Simulation summary

DD-PBE0 on HSE06 geometries predicts that niobium incorporated on the gallium sublattice (Nb(Ga)) in wurtzite GaN (charge +1, spin 1/2, about C1 symmetry, nucleus: Ga with 4 N at 1.92 to 1.97 Å, 3.24 Å from the atom with the most spin) (remark: the isotropic part lacks core polarization) has a ⁶⁹Ga isotropic hyperfine coupling of 87.1 MHz and an axial hyperfine coupling constant b of ⁶⁹Ga (with A∥ = a + 2b) of 3.93 MHz.